Simulation summary

1. gas-phase reaction AlHMe2 + NH3 → AlMe2(NH2) + H2: ωB97M-V//PBE0-D3(BJ) (remark: not checked against measurements; the barrier from the reactants' complex may be much higher) enthalpy of activation, ΔH‡, at T = 298 K for a single step, with separated reactants as the zero of enthalpy 3.6 kJ mol⁻¹, single-step Gibbs energy of the transition state relative to separated reactants at 298 K and 1 bar 49 kJ mol⁻¹, single-step Gibbs energy of the transition state relative to separated reactants at 500 K and 1 bar 80 kJ mol⁻¹, single-step Gibbs energy of the transition state relative to separated reactants at 700 K and 1 bar 109 kJ mol⁻¹
2. gas-phase reaction Zn(tBu)2 → ZnH(tBu) + Me2C=CH2: ωB97M(2)//PBE0-D3(BJ) (remark: not checked against measurements) Δ‡H at 298 K (one step) 190.5 kJ mol⁻¹
3. gas-phase formation of Mo(SiHCl₂)Cl₄ and HCl from MoCl₅ and SiH₂Cl₂ by silylation: PBE0-D3(BJ)//ωB97X-D3(BJ) (ωB97X-V for some structures) (remark: not checked against measurements) enthalpy barrier at 298 K with respect to the free reactants on the doublet potential energy surface 74.7 kJ mol⁻¹
4. gas-phase reaction Zn(C2H5)I → ZnHI + C2H4: optB88-vdW//PBE0-D3(BJ) (remark: the same calculation in ωB97M-V missed its lab check on main-group barriers) one-step enthalpy of activation, 298 K 199.8 kJ mol⁻¹
5. the gas-phase reaction AsH2(NEtMe) → AsH3 + MeN=CHMe: PBE0-D3(BJ)//ωB97M-V (remark: not checked against measurements) Δ‡H at 298 K (one step) 248.2 kJ mol⁻¹
6. the gas-phase reaction CH3CH2OH + cyclo[NHSiH2NHSiH2] → CH3CH2OSiH2NHSiH2NH2, second reactant: a molecular model of a silazane ring of two Si; surface modeled: silicon nitride: PBE0-D3(BJ)//ωB97X-D3(BJ) (remark: not checked against measurements; a structure keeps a stray imaginary mode) ΔH‡(298 K) relative to separated reactants on the singlet surface 23.5 kJ mol⁻¹
7. gas-phase reaction Al(CH3CH(CH2)CH3)2Cl → AlH(CH3CH(CH2)CH3)Cl + CH3C(CH2)CH3: ωB97M-V//PBE0-D3(BJ) in PySCF (remark: this method missed its lab check on main-group barriers) one-step enthalpy of activation, 298 K 112.3 kJ mol⁻¹
8. insertion reaction WF₆ + SiF₂ → W(SiF₃)F₅ in the gas phase: CCSD(T)//ωB97X-D3(BJ) (ωB97X-V for some structures) (remark: the same calculation in ωB97M-V missed its lab check on activation energies; its basis overbinds saddles with such heavy atoms, so the barrier is probably too low) ΔH‡(298 K) relative to separated reactants on the singlet surface 57.6 kJ mol⁻¹
9. the gas-phase reaction cyclo[C(CH(CH3)2)CH2CH2CH(CH3)CH2CH] → cyclo[C(CH(CH3)2)CHCH2CH(CH3)CHCH] + H2: ωB97M-V//PBE0-D3(BJ) (remark: this method missed its lab check on main-group barriers) one-step enthalpy of activation, 298 K 263.9 kJ mol⁻¹
10. the gas-phase protolysis WO2Cl2 + HCOOH → WO2(HCOO)Cl + HCl: r2SCAN-D4//ωB97X-D3(BJ) (remark: the same calculation in ωB97M-V missed its lab check on activation energies; a lower saddle may exist) ΔH‡(298 K) relative to separated reactants on the singlet surface 25.7 kJ mol⁻¹
11. the gas-phase addition MoO2I2 + Si2H6 → MoO(SiH3O)(SiH3)I2: r2SCAN-D4//ωB97X-D3(BJ) (remark: not checked against measurements) ΔH‡(298 K) relative to separated reactants on the singlet surface 133.0 kJ mol⁻¹
12. the gas-phase reaction Rh(Me-amd)(C2H4)2 + NH3 → Rh(NH2)(C2H4)2 + HMe-amd, Me-amd: N,N'-dimethylacetamidinato: CCSD(T)//PBE0-D3(BJ) (remark: not checked against measurements; the saddle lies below the separated products; the barrier from the reactants' complex may be much higher) enthalpy of activation, ΔH‡, at T = 298 K for a single step, with separated reactants as the zero of enthalpy 3.2 kJ mol⁻¹